Task: estimate the RPBE//r2SCAN+rVV10 result for the reaction Ge2H6(g) → GeH3* + GeH3* (dissociative adsorption) at neighbouring atoms of two dimers in one row (bare Si and bare Si) on otherwise H-covered Si(001)-2×1 (2.36 nm² cell) (remark: r2SCAN+rVV10 missed its lab check on barriers; a lower path may exist).
Answer: activation energy with respect to the adsorbed reactant 0.40 eV, ΔE‡ measured from the infinitely separated reactants 0.72 eV, reverse barrier height E<sub>b</sub>,rev 2.78 eV and energetic span δE, max(E<sub>j</sub> − E<sub>i</sub>) with state j after state i 0.72 eV

Q: What does ωB97M-V//r2SCAN+rVV10 give for the reaction N-Hf(NMe2)3* + NH3 → N-Hf(NH2)(NMe2)2* + HNMe2 (co-reactant's ligand exchange; following N-H* + Hf(NMe2)4 → N-Hf(NMe2)3* + HNMe2; the grafted Hf is bonded to one NH and one NH2 of the surface) on (0001) surface of β-Si<sub>3</sub>N<sub>4</sub> covered by 6.0 NH<sub>2</sub> and 6.0 NH per nm² (slab model with a 1.50 nm² lateral cell) (remark: r2SCAN+rVV10 missed its lab check on barriers)?
A: The activation energy with respect to the adsorbed reactant is 1.03 eV, the ΔE‡ measured from the infinitely separated reactants is 0.35 eV and the reverse barrier from the adsorbed products is 0.51 eV.

Task: estimate the rev-vdW-DF2//r2SCAN+rVV10 result for the reaction C4H7O* → C3H7* + CO* at a full inhibitor layer of butanoic acid (bound by nPrCOOH → C4H7O* + O* + ½ H2; 3.9 per nm²) on bare Mo(110) slab (1.54 nm² of surface per supercell) (remark: r2SCAN+rVV10 missed its lab check on layers' densities and losses).
Answer: activation barrier 1.41 eV

Task: estimate the RPBE//r2SCAN+rVV10 result for the reaction SiHCl(g) + H* → SiH2Cl* (insertion in a surface bond) at a surface Ge atom next to Ge on H-covered Si(001)-2×1 (2.36 nm² cell) (remark: not checked against measurements; a lower path may exist).
Answer: activation energy with respect to the adsorbed reactant 0.13 eV, ΔE‡ measured from the infinitely separated reactants -0.14 eV and reverse barrier height E<sub>b</sub>,rev 1.79 eV